First-principles data

- ordered PtGe<sub>0.5</sub>Si<sub>0.5</sub> (space group Pmn2<sub>1</sub>), (100) slab, 5.5 Å thin film: DFT-PBE E<sub>surf</sub> 1.2 J/m²
- Mo<sub>2</sub>WC<sub>3</sub> (space group P-6m2), (11-20) slab, 5.8 Å thin film: DFT-PBE (remark: doubtful: it includes the strain energy of another functional's geometry) E<sub>surf</sub> 3.6 J/m²
- HfGe2 (space group Cmcm), (001) surface, 7.5 Å film: PET-OMat-S (machine-learned potential) E<sub>surf</sub> 1.2 J/m²
- zincblende cadmium sulphide, (110) slab, 12.4 Å thin film: DFT-PBEsol E<sub>surf</sub> 0.4 J/m²
- Nb<sub>2</sub>Ti<sub>3</sub>N<sub>5</sub> (space group Immm), (001) slab, 22.8 Å thin film: r2SCAN+rVV10 (remark: doubtful: it includes the strain energy of another functional's geometry) E<sub>surf</sub> 3.0 J/m²
- zircon-type YAsO4 (space group I41/amd), (110) surface, 10.0 Å film: DFT (LDA) (remark: doubtful: it includes the strain energy of another functional's geometry) E<sub>surf</sub> 1.1 J/m²
- Mo<sub>2</sub>W (space group I4/mmm), (110) slab, 11.1 Å thin film: DFT (r2SCAN) E<sub>surf</sub> 3.2 J/m²
- demicheleite-(I) (bismuth sulfoiodide), (010) slab, 8.4 Å thin film: LAK (remark: doubtful: it includes the strain energy of another functional's geometry) E<sub>surf</sub> 0.2 J/m²
- TaMo (space group Cmmm), (100) surface, 6.5 Å film: DFT (r2SCAN) E<sub>surf</sub> 3.6 J/m²
- hexagonal sodium bismuthide (space group P6<sub>3</sub>/mmc), (0001) slab, 8.4 Å thin film: r2SCAN+rVV10+SOC (remark: doubtful: it includes the strain energy of another functional's geometry) E<sub>surf</sub> 0.4 J/m²
- Zn<sub>2</sub>CdSe<sub>3</sub> (space group P6<sub>3</sub>mc), (10-10) slab, 7.1 Å thin film: MACE-MPA-0+D3(BJ) (machine-learned potential) E<sub>surf</sub> 0.4 J/m²
- hexagonal lutetium disilicide, (11-20) slab, 6.1 Å thin film: DFT-PBE E<sub>surf</sub> 0.6 J/m²
- PdFeSi<sub>4</sub> (space group R-3m), (11-20) slab, 3.8 Å thin film: DFT (LDA) (remark: doubtful: it includes the strain energy of another functional's geometry) E<sub>surf</sub> 1.7 J/m²
- ordered PbS<sub>0.5</sub>Se<sub>0.5</sub> (space group C2/m), (010) slab, 4.2 Å thin film: PET-OMAD-S (machine-learned potential) E<sub>surf</sub> 0.3 J/m²
- NaZnSb (sodium zinc antimonide) (space group P4/nmm), (100) slab, 6.6 Å thin film: WC E<sub>surf</sub> 0.5 J/m²
- wurtzite GaAs (space group P63mc), (10-10) surface, 13.8 Å film: DFT-PBE (remark: doubtful: it includes the strain energy of another functional's geometry) E<sub>surf</sub> 0.5 J/m² [expt.: GaAs (F-43m): surface energy = 0.87 J/m² ((110) face, fracture energy, fracture experiments)]